Computed values

r2SCAN gives Ni4Sr8O15 in #12 a Fermi-level density of states of 0.162 per eV per atom. r2SCAN+rVV10 predicts that ZnCo2 in #164 has a Fermi-level density of states of 0.57 per eV per atom.